{"compound": "Cl/TiN(100) at a coverage of 5.6 atoms/nm² on the initially bare surface", "system": "recoil ejection of TiCl from the surface, T = 0 K, supercell area 0.71 nm², one trajectory following a 8.294 eV outward normal recoil of the whole TiCl species, with its Ti atom 2.25 Å deeper than the topmost atom and 5 Ti–N bonds to the surface", "method": "r2SCAN molecular dynamics", "restoring force on the TiCl group at t = 157.31 fs [eV/Å]": 0.19}